First-principles data

CdIn2F4 (I4/mmm)
functional: r²SCAN
electronic permittivity by r2SCAN: 7.39